a-SiC:H with 42 at.% H (modeled as Si40C44H60), reaction Si-C + H2O → Si-OH + H-C of one molecule with one Si-C bond, at one 1.91 Å bond picked for a low product, with the attacked Si bonded to 1 H and 3 C, and the leaving C to 1 H and 3 Si at angles of 101°, 103° and 131° to the bond, in the product by r²SCAN+rVV10 (remark: the glass is a bond-switching model) -> Si(attacked)–C(leaving) distance 3.52 angstrom, separation between the Si under attack and the incoming molecule's O 1.65 angstrom, O(molecule)–H(transferred) distance 2.50 angstrom, r(leaving C···transferred H) 1.09 angstrom